Calculations on BaSrCd₄ (Imm2, orthorhombic) with r2SCAN meta-GGA yield a density of 6.12 g/cm^3, an energy relative to competing phases of 8 meV atom⁻¹, an E_coh per atom of 1.72 eV per atom and a DOS at the Fermi level of 0.62 per eV per atom.

With r2SCAN meta-GGA, we obtain for CaPtSn (Pnma, orthorhombic) a density of 8.75 g/cm^3, an energy relative to competing phases of -81 meV atom⁻¹, an E_coh per atom of 4.68 eV per atom and a DOS at the Fermi level of 0.38 per eV per atom.

Calculations on VRe₂Ga (P4/mmm, tetragonal) (NSP calculation) with r2SCAN meta-GGA yield a density of 14.61 g/cm^3, an E_coh per atom of 5.74 eV per atom and a DOS at the Fermi level of 0.67 per eV per atom.

Calculations on Pb₂SiO₃Cl₂ (I4/m, tetragonal) with r²SCAN+rVV10 yield a density of 6.20 g/cm^3, an energy relative to competing phases of 22 meV atom⁻¹ and an E_coh per atom of 4.81 eV per atom.